r2SCAN run on Hf1 Se2 Si6 Ti1 Zr2 (space group Pmma, #51) finished: ΔE_f = -0.88 eV per atom
r2SCAN run on TaMn7Si8 (space group R3) finished: ΔE_f = -0.28 eV per atom
r2SCAN+rVV10 run on As4 Be1 Ga2 Ge1 (space group I-42m, #121) finished: ΔE_f = -0.33 eV per atom
r2SCAN run on Ga5 N7 Ti1 Zn1 (space group Cm, #8) finished: ΔE_f = -0.73 eV per atom
HSE06+D3 run on Al3 In1 Sb4 (space group I-42m, #121) finished: ΔE_f = -0.16 eV per atom
r2SCAN run on Ag2 O7 Pd2 (space group Imma, #74) finished: ΔE_f = -0.22 eV per atom
LDA run on Cu2 Sc1 Si2 (space group I4/mmm, #139) finished: ΔE_f = -0.57 eV per atom
r2SCANh run on Ge7 S32 Si8 Te1 (space group P2, #3) finished: ΔE_f = -0.53 eV per atom
r2SCAN+rVV10 run on SrNb2Se4 (space group Pbcm) finished: ΔE_f = -1.41 eV per atom
r2SCAN0 run on PtSi15O32 (space group C2/m) finished: ΔE_f = -2.80 eV per atom
r2SCAN+rVV10 run on C4H (space group P-3m1, #164) finished: ΔE_f = 0.00 eV per atom
r2SCAN run on Cd2 Ge1 N4 Sn1 (space group I-4, #82) finished: ΔE_f = 0.02 eV per atom